## wurtzite AlN [P63mc], W on Al's site, charge -1, spin 2, about Cs symmetry, nucleus: W with 4 N at 2.03 to 2.17 Å, part of the defect and with the most spin
PBEsol on HSE06 geometries results
remark: transition-metal guests' couplings missed their lab check; sensitive to the k-mesh; the orbital term is left out, and may be large; the isotropic part lacks core polarization
axial part b of the tungsten-183 hyperfine interaction (A∥ = a_iso + 2b): -10.6 MHz

## monoclinic hafnium oxide [P2₁/c], Sn_Hf–W_Hf pair, charge -1, spin 1/2, about C1 symmetry, nucleus: W with 7 O at 2.03 to 2.18 Å, part of the defect and with the most spin
PBEsol on HSE06 geometries results
remark: transition-metal guests' couplings missed their lab check; this charge is never the stable one; may be spin-contaminated; the orbital term is left out, and may be large; the isotropic part lacks core polarization
axial part b of the tungsten-183 hyperfine interaction (A∥ = a_iso + 2b): 14.8 MHz

## ZB gallium arsenide, point defect Wᵢ, charge +1, spin 1/2, about C3v symmetry, nucleus: W with 4 Ga at 2.57 to 2.74 Å and 6 As at 2.78 to 2.89 Å, part of the defect and with the most spin
r²SCAN on HSE06 geometries results
remark: transition-metal guests' couplings missed their lab check; the orbital term is left out, and may be large; the isotropic part lacks core polarization; in a test radical the isotropic part was over 25% off the all-electron value
axial part b of the tungsten-183 hyperfine interaction (A∥ = a_iso + 2b): 11.3 MHz